Q: What does r²SCAN give for Pd₅Ag₂CuAuSn₃ (Cm)?
A: The formation energy is -0.3 eV/atom.

Q: What does DFT-LDA give for Ti substituting for Zr (4-fold site) in Zr3GeO8 (I-42m) (1 in 6) (remark: doubtful: it includes the strain energy of another functional's geometry)?
A: The substitution energy is 1.6 eV.

Q: What does HSE give for a neutral vacancy on the lanthanum sublattice (V_La) in La-Pd-In compound LaPdIn (P31m) (27 atoms per supercell, pure elements as reference) (remark: doubtful: it includes the strain energy of another functional's geometry)?
A: The formation energy is 3.4 eV.

Task: estimate the DFT-LDA result for tellurium at the iodine position (Te_I) (site 3 of 3) in Ti₂BrI₅ (Amm2) (1 out of 20) (remark: doubtful: differences from other cells or methods may come from unequal k-meshes, smearings or other settings).
Answer: net spin moment of the cell 2.998 μB and largest spin moment on one atom 0.618 μB

Task: estimate the SevenNet-0 (machine-learned potential) result for ZnSnWO6 (P-31c).
Answer: elastic constant C44 82.37 GPa, Poisson's ratio (Hill average) 0.324, longitudinal speed of sound in a polycrystal 5.852 km/s, transverse speed of sound in a polycrystal 2.989 km/s and elastic Debye temperature 439.6 K

Q: What does vdW-DF2 give for a (111) slab of nickel boride (Ni₂B) (Fm3̄m) (8.3 Å thick)?
A: The density of states within about 0.2 eV of the Fermi level is 0.334 states/eV per atom.

Task: estimate the r²SCAN result for the Pd-Ni compound PdNi₄ (I4/mmm).
Answer: transverse speed of sound in a polycrystal 3.025 km/s and elastic Debye temperature 446.2 K

Task: estimate the GGA-PBEsol result for TlIO₄ (I4₁/a).
Answer: calculated smallest direct gap 1.791 eV

Task: estimate the rev-vdW-DF2 result for selenium at the sulfur position (Se_S) (site 1 of 4) in zirconium tantalum molybdenum sulfide (ZrTaMo₂S₈) (P6̄m2) (1 out of 32).
Answer: density of states within about 0.4 eV of the Fermi level 0.293 states/eV per atom

Task: estimate the r²SCAN result for vanadium silicide (VSi₂) (Fddd).
Answer: density 4.165 g/cm³, mean distance to the nearest neighbour 2.475 Å, lattice constant a 4.910 Å, lattice constant b 8.529 Å, lattice constant c 16.32 Å and mean distance from Si to its 8 nearest neighbours 2.697 Å
As measured, VSi2 (hexagonal, P6222) has a density of 4.7 g/cm³.

Task: estimate the r2SCAN+D3(BJ) result for Ge substituting for Bi in BiTeSe4 (P-1) (1 in 6).
Answer: density of states within about 0.4 eV of the Fermi level 0.411 states/eV per atom

Task: estimate the r2SCAN+rVV10 result for a (110) slab of silver tin indium selenide (AgSnInSe₃) (Cmcm) (11.3 Å thick).
Answer: surface energy 0.5 J/m2